Computed values

When Ba2GaSe3 in C2/m, #12 is calculated with r²SCAN, the density is 4.48 g/cm^3, the decomposition energy (negative if stable) is 32 meV atom⁻¹ and the cohesive energy Ec is 4.21 eV atom⁻¹.
When AgGaGe2As4 in I-4 is calculated with r2SCAN+rVV10, the average volume per atom is 23.2 A^3/atom.
When Fe6ZnGa2 in Fmmm, #69 is calculated with r²SCAN, the average volume per atom is 12.4 A^3/atom.
We ran r²SCAN on the (001) surface of Mn2Cu in Fmmm and found that its γ_surf is 1.89 J/m2.
We ran r²SCAN on GeSiON2 in Cm, #8 and found that its average volume per atom is 12.7 A^3/atom.
We ran HSE06 on Cd2Zn5FeSnS9 in Cm, #8 and found that its calculated min. direct gap is 2.19 eV.
When In2Sn3Si2 in Cmc21, #36 is calculated with r²SCAN, the density is 5.57 g/cm^3, the decomposition energy (negative if stable) is 171 meV atom⁻¹, the cohesive energy Ec is 3.25 eV atom⁻¹ and the total density of states (TDOS) at EF is 0.25 per eV per atom.
We ran the RPA on the bulk modulus (on r2SCAN's orbitals) on RbRaAs in F-43m, #216 and found that its bulk modulus in the random-phase approximation is 22 GPa.
When Ti2CrMn in Fm-3m, #225 is calculated with r²SCAN, the formation enthalpy is -0.02 eV atom⁻¹.
When TiO(NO3)2 in C2/m, #12 is calculated with r2SCAN+rVV10, the density is 2.53 g/cm^3, the decomposition energy (negative if stable) is 23 meV atom⁻¹ and the cohesive energy Ec is 4.61 eV atom⁻¹.
When Zn3TeSe2O4 in P21, #4 is calculated with r2SCAN+rVV10, the formation enthalpy is -1.13 eV atom⁻¹.
When the (101) surface of YFeRu in Imma is calculated with r²SCAN, the work function is 3.05 eV.
When Ta3Al3Bi4 in C2/m is calculated with r2SCAN+rVV10, the formation enthalpy is -0.10 eV atom⁻¹.
We ran r²SCAN on Pd3AgGe in P21/c, #14 and found that its average volume per atom is 15.5 A^3/atom.
Measurements on Ga2Se (phase not stated) find a density of 5.02 g/cm³. We ran r2SCAN+rVV10 on Ga2Se in P-3m1, #164 and found that its density is 5.29 g/cm^3, its decomposition energy (negative if stable) is 48 meV atom⁻¹, its cohesive energy Ec is 3.33 eV atom⁻¹ and its total density of states (TDOS) at EF is 0.11 per eV per atom.
We ran r²SCAN on WGa9 in P4/nmm and found that its magnetization M is 0.00 Bohr magnetons per atom.
We ran r²SCAN on In2HfO5 in Cmcm, #63 and found that its average volume per atom is 14.3 A^3/atom.
We ran r2SCAN+rVV10 on CuTaF8 in P21212, #18 and found that its largest atomic magnetic moment is 1.16 Bohr magnetons, its net magnetization is 0.00 T and its energy change from FM to the most stable non-FM ordering is -114 meV per magnetic atom.
When Mn2GeSe5 in C2221, #20 is calculated with r2SCAN+rVV10, the average volume per atom is 24.1 A^3/atom.
When Mn2Fe3Co7Ga2 in R-3m, #166 is calculated with r²SCAN, the density is 8.59 g/cm^3, the decomposition energy (negative if stable) is 7 meV atom⁻¹, the cohesive energy Ec is 4.46 eV atom⁻¹ and the total density of states (TDOS) at EF is 0.44 per eV per atom.
We ran r²SCAN on Zr2Ta2Mn3 in P6/mmm, #191 and found that its average volume per atom is 17.3 A^3/atom.
When Mn4O5(OH)3 in P1 is calculated with the RPA on the volume (on r2SCAN's orbitals), the volume in the random-phase approximation is 8.56 A^3/atom.
We ran r2SCAN+U on Y2Mg2O5 in P-1, #2 (NSP calculation) and found that its formation enthalpy is -3.45 eV atom⁻¹.
We ran r²SCAN on the (10-11) surface of ThZr2Fe9 in R-3m and found that its work function is 3.27 eV.